First-principles data

formula  symmetry  system  method  remark  result
SrGe3Te4  Pm  keeping the BaGe3Te4 lattice  DFT-HSE06  -  onset of strong absorption (10 per μm) 1.456 eV; reflectance at 589 nm 41.11 %; refractive index at 589 nm 3.977; extinction coefficient at 589 nm 1.498; refractive index at 193 nm 1.296; extinction coefficient at 193 nm 2.092
C26H34N4  P-1  at p = 3 GPa  HSE06+D3  -  theoretical smallest direct gap 2.166 eV; hole mass (harmonic mean over directions) 1.148 m_e
intermetallic Pd5Sn  Pmmn  -  PET-OMAD-S (machine-learned potential)  -  lowest optical phonon at the zone centre (negative if imaginary) 53.95 cm⁻¹
EuOBr  P4/nmm  uniaxial [001] strain of +0.8%  rev-vdW-DF2  -  net magnetic moment 2.00 μB/atom
Ba3As2Sb  P-62m  (10-10) in-plane biaxial strain of -2.4%  DFT-HSE06  -  lattice constant c 6.473 Å; density 5.049 g/cm³; mean distance to the nearest neighbour 3.000 Å; shortest distance from As to its first shell of neighbours 2.561 Å; longest distance from As to its first shell of neighbours 2.561 Å; strain normal to the (10-10) plane 2.178 %
ZnSb2 (zinc antimonide)  P-3m1  keeping the CdSb2 lattice  r2SCAN+D4  -  density of states within about 0.2 eV of the Fermi level 0.385 states/eV per atom; mean Fermi velocity 8.863 10⁵ m/s
Cr2B  I4/mcm  at 1.5 GPa  LDA (VWN)  -  density of states within about 0.2 eV of the Fermi level 0.892 states/eV per atom
Hf3PtS7Se  P3m1  -  rev-vdW-DF2  without LO-TO splitting  highest zone-center phonon frequency 327 cm-1
intermetallic CoNi2Al  P4/mmm  -  PET-OMat-S (machine-learned potential)  -  volume 11.3 Å³/atom
SrMn3O4  Cmmm  -  DFT-PBEsol  -  volume 12.9 Å³/atom
intermetallic BaZnCdGa2  Imm2  keeping the BaZnInGa2 lattice  DFT (LDA)  -  theoretical band gap 0.00 eV
ordered Mg0.25Hg0.75Se  C2/m  -  WC  doubtful: the gap is so narrow that the bands may be inverted  hole mass (harmonic mean over directions) 0.383 m_e
intermetallic YZnIn  P-62m  -  DFT-PBEsol  -  formation energy -0.45 eV/atom
intermetallic Co4Pd3Ni3  P3m1  uniaxial [11-20] strain of -2%  DFT-HSE06  -  density of states within about 0.2 eV of the Fermi level 0.334 states/eV per atom; spin polarisation near the Fermi level -29.77 %; largest spin moment on one atom 2.252 μB
FrKScAgCl6  F-43m  -  SCAN  -  formation energy -2.04 eV/atom
Ag2TeBr6  R-3  ordering with R3 symmetry, 33% of pairs unlike  rev-vdW-DF2  -  volume 27.2 Å³/atom
Y4InGaN2 (yttrium indium gallium nitride)  P-6m2  -  PET-OMat-S (machine-learned potential)  -  shear modulus (Hill average) 53.35 GPa; Young's modulus (Hill average) 131.7 GPa; elastic constant C11 159.1 GPa; elastic constant C12 47.97 GPa; elastic constant C13 42.96 GPa; elastic constant C33 156.7 GPa
SrMoFeP2 (strontium molybdenum iron phosphide)  I-4m2  -  DFT-HSE06  -  theoretical band gap 0.00 eV
intermetallic In2AgAu3Sn3  P3m1  shear strain of +6.75% between the [11-20] and [0001] directions  OFR2  -  energy relative to the unstrained cell 4.588 meV/atom; shear stress 1.031 GPa
RhPdNi2Ge2 (rhodium palladium nickel germanide)  P4mm  +1.5% axial strain along [100] at fixed cross-section  vdW-DF-cx  -  theoretical band gap 0.00 eV
Zn2Si2P3Bi  C2  -  DFT-HSE06  -  density 4.734 g/cm³; mean distance to the nearest neighbour 2.338 Å; lattice constant a 12.15 Å; lattice constant b 5.575 Å; lattice constant c 5.660 Å; β of the conventional cell 116.5 °
intermetallic TaRh  P21/m  -  optB88-vdW  -  volume 16.1 Å³/atom
C2HgN2Se2  C2/m  at 0.5 GPa  rev-vdW-DF2  -  volume 21.0 Å³/atom
Ti3Si2O  C2/m  -  DFT-r2SCAN  -  theoretical band gap 0.00 eV